First-principles data

r2SCAN+U run on ScV2O6 [Cm] (remark: without scattering by spins) finished: κL along a at 300 K (BTE, r2SCAN+U) = 2.29 W/(m·K), r2SCAN+U phonon thermal conductivity in the b direction at 300 K from the Boltzmann transport equation = 3.58 W/(m·K), κL along c at 300 K (r2SCAN+U, phonon BTE) = 3.02 W/(m·K), maximum directional κL at 300 K from the r2SCAN+U phonon Boltzmann transport equation = 3.58 W/(m·K), orientation-averaged κph at 300 K with all elements monoisotopic (Boltzmann transport, r2SCAN with a Hubbard U correction) = 2.86 W/(m·K)
r2SCAN meta-GGA run on Li₃MnO₃ [P4₂/mnm] finished: K0 = 87 GPa
scattering in proportion to the density of states in r2SCAN run on KZn₄P₃ [R3̄m], temperature: 300, doping: 20 finished: Seebeck coefficient α with DOS-proportional scattering at an n-type carrier density of 10²⁰ cm⁻³ and 300 K = -186 μV K⁻¹, Seebeck coefficient at 300 K and a hole concentration of 10²⁰ cm⁻³ (scattering rate proportional to the DOS) = 102 μV K⁻¹
HSE06 hybrid DFT run on CaGeTe₂ [P4/mmm] finished: formation energy per atom = -0.89 eV/atom
r2SCAN+rVV10 run on ordered Mg₀.₂Cd₀.₈Te₀.₂S₀.₈ [I4̄] finished: K0 = 57 GPa
r2SCAN+U run on RaSrCu₂O₄ [P4/mmm] finished: shear modulus G = 66 GPa, Young's modulus = 165 GPa
r2SCAN meta-GGA run on HgCrO4 [Cmcm] finished: formation energy per atom = -1.33 eV/atom
r2SCAN meta-GGA run on CdAlSbTe [R3m], temperature: 300, carriers: holes, doping: 19 finished: μh (AMSET, 300 K, second-best axis) = 138 cm2/V·s, polar optical phonon (POP) fraction of intrinsic hole scattering at 300 K = 92 %, Fröhlich scattering rate for holes in the pristine material at 300 K = 35.8 per ps, AMSET-calculated mobility at 300 K for a hole concentration of 10¹⁹ cm⁻³ = 98 cm2/V·s, AMSET electrical conductivity at 300 K for a hole concentration of 10¹⁹ cm⁻³ = 156 S/cm, peak thermoelectric power factor (PF) for holes along the most favorable axis calculated with AMSET at 300 K = 31.1 μW/(cm K²)
HSE06 hybrid DFT run on ordered Mg₂Ge₀.₅Si₀.₅ [R3̄m] finished: calculated smallest valence-to-conduction band separation at the same k-point = 1.33 eV, density = 2.56 g/cm^3, energy above the lowest-energy combination of other phases = 0 meV per atom
Boltzmann equation in r2SCAN+rVV10 run on CaCdZn₂Se₄ [I4̄] finished: off-diagonal fraction κOD/κL at 300 K (BTE, r2SCAN) = 7.14 %, κ_lat anisotropy (most conductive over least conductive direction) at T = 300 K in r2SCAN with a dispersion correction = 1.26, lowest directional κL at 300 K (r2SCAN+vdW) = 1.64 W/(m·K), mode-averaged phonon linewidth normalized by frequency at 300 K in r2SCAN with van der Waals corrections = 2.4 %, directionally averaged lattice thermal conductivity κL at 300 K from the r2SCAN phonon BTE = 1.92 W/(m·K)
Boltzmann equation in the hybrid HSE06 run on wurtz-stannite Ag₂CdGeS₄, temperature: 300 finished: direction-averaged lattice thermal conductivity κ_lat at 300 K from the HSE06 phonon BTE = 1.17 W/(m·K), min. principal κL (300 K, BTE, HSE06) = 0.99 W/(m·K), anisotropy factor κ_lat(max)/κ_lat(min) at T = 300 K from the BTE with the HSE06 hybrid functional = 1.31, avg. phonon linewidth/frequency (300 K, BTE, HSE06) = 4.30 %, proportion of lattice thermal conductivity due to interband phonon tunnelling at 300 K (Boltzmann transport, HSE06) = 10.00 %
r2SCAN meta-GGA run on La4HfN5 [C2/m] finished: calculated energy gap = 0.00 eV
r2SCAN meta-GGA run on YNi3Si2 [P6/mmm] finished: density = 6.48 g/cm^3, energy above the lowest-energy combination of other phases = 51 meV per atom, cohesive energy = 5.29 eV/atom, DOS at the Fermi level = 0.60 per eV per atom
r2SCAN meta-GGA run on SrAs₂O₆ [P6₃/mcm] finished: formation energy per atom = -1.93 eV/atom
HSEsol run on TlAs3O8 [P-3] finished: mean atomic volume = 14.5 Å³/atom
r2SCAN meta-GGA run on Mn₂Te₃O₈ [C2/c] finished: density = 5.06 g/cm^3, energy above the lowest-energy combination of other phases = 25 meV per atom, cohesive energy = 4.17 eV/atom
HSE06 hybrid DFT run on Sc4Te5S [C2/m], temperature: 300 finished: 4ph share of the total scattering rate of heat-carrying phonons at 300 K (HSE06 phonon BTE) = 9.8 %, phonon MFP at 50% of cumulative κL at 300 K from the HSE06 Boltzmann transport equation = 17.1 nm
HSE06 hybrid DFT run on MgZnTe2 [I-42d] finished: calculated energy gap = 2.79 eV
HSE06 hybrid DFT run on ordered HgGeAs₀.₅P₁.₅ [C2] finished: calculated smallest valence-to-conduction band separation at the same k-point = 0.50 eV, bandgap calculated with spin–orbit coupling (SOC) = 0.48 eV, density = 6.43 g/cm^3, energy above the lowest-energy combination of other phases = 7 meV per atom
r2SCAN meta-GGA run on SmPdIn [P6̄2m], (101̄1) slab finished: surface energy σ = 1.20 J/m^2
r2SCAN+rVV10 run on AgHgSbSe₂ [P2₁/m], (111) slab (remark: perhaps lowered by a distortion) finished: surface energy σ = 0.20 J/m^2
r2SCAN with the gap of HSE06, with independent particles run on Ca₂Bi [I4/mmm] finished: optical constant k of the film at 193 nm = 1.93, film RI at 193 nm = 1.17, thickness needed to block 193 nm light to OD 3 = 58 nm
r2SCAN meta-GGA run on Gd₂GaAsO₇ [Imma] finished: site magnetic moment (max.) = 6.82 μ_B, μ_0M_s = 0.00 T, energy by which FM order is favored over the best competing order = -3.9 meV per magnetic atom
HSE06 hybrid DFT run on Ag₂SiTe₂Se [Cmc2₁] finished: calculated energy gap = 1.07 eV
TASK run on BeCdSn2P4 [I-4] finished: calculated energy gap = 1.51 eV
r2SCAN meta-GGA run on PdSnF₆ [R3̄], (011̄2) slab finished: surface energy σ = 0.43 J/m^2
r2SCAN meta-GGA run on MnPd₂ [Pnma] finished: mean atomic volume = 14.8 Å³/atom
r2SCAN+rVV10 run on Y₂TeSe₂ [Immm] finished: K0 = 44 GPa
r2SCAN+D3 run on ZrVCl₆ [P3̄1c] finished: density = 3.01 g/cm^3, energy above the lowest-energy combination of other phases = -15 meV per atom
r2SCAN meta-GGA run on Y3MgAl [P42nm] finished: site magnetic moment (max.) = 0.33 μ_B, μ_0M_s = 0.08 T, absolute DOS spin polarization at EF = 21 %
AMSET (on r2SCAN's bands) run on Hg3ZnS4 [I-42m], wavelength: 355, thickness: 2000, diameter: 50, bias: 3, gap: HSE06, bands: semilocal finished: electron mobility in the photodiode = 740.0 cm2/V·s, photodiode hole mobility μh = 14.8 cm2/V·s
r2SCAN meta-GGA run on Tb₂MgS₄ [Fd3̄m] finished: formation energy per atom = -2.18 eV/atom